First-principles data

InGaZnO4 quenched into the amorphous state at 270 K ps⁻¹, O atom (bonded to 1 In, 1 Ga and 1 Zn; 3.80 Å from the defect) at an O vacancy holding one H (charge +1; as H on metal; the missing O was bonded to 2 In, 1 Ga and 1 Zn; nearest metals In at 2.0 Å, Zn at 2.2 Å, In at 2.8 Å, Ga at 3.3 Å and Ga at 3.5 Å) by r²SCAN (remark: not checked against measurements; a learned potential made the glass; includes a lasting rearrangement of the glass; without the cell's charged background, about 0.2 eV higher per unit of positive charge; with the core hole its sign may differ) => initial-state O 1s core-level binding energy shift relative to the O average in the defect-free film -0.10 eV, initial-state O 1s core-level binding energy shift relative to the same atom in the defect-free structure -0.07 eV